transition-state theory on HSE06-D3(BJ)//r²SCAN+rVV10 run on a-SiO₂ slab with 4.1 surface OH per nm², H2 adsorbed on a full inhibitor layer of (diethylamino)trimethylsilane (bound by SiMe3(NEt2) + H* → SiC3H9* + C4H11N; 2.8 per nm²), surface cell area 1.45 nm² (remark: r2SCAN+rVV10 missed its lab check on layers' densities and losses; one patch of a glass that a learned potential made; the slab has a lower form) finished: decadic logarithm of the molecular desorption rate constant in s⁻¹ at 150 °C = 11.6, decadic logarithm of the molecular desorption rate constant in s⁻¹ at 250 °C = 11.6, decadic logarithm of the molecular desorption rate constant in s⁻¹ at 350 °C = 11.5, decadic logarithm of the molecular desorption rate constant in s⁻¹ at 450 °C = 11.4
transition-state theory on optB88-vdW//r²SCAN+rVV10 run on clean W(110), H2 adsorbed on a full inhibitor layer of acetylacetone (enol) (bound by Hacac → C5H7O2* + ½ H2; 2.7 per nm²), surface cell area 1.48 nm² (remark: r2SCAN+rVV10 missed its lab check on layers' densities and losses) finished: decadic logarithm of the molecular desorption rate constant in s⁻¹ at 150 °C = 12.6, decadic logarithm of the molecular desorption rate constant in s⁻¹ at 250 °C = 12.5, decadic logarithm of the molecular desorption rate constant in s⁻¹ at 350 °C = 12.5, decadic logarithm of the molecular desorption rate constant in s⁻¹ at 450 °C = 12.4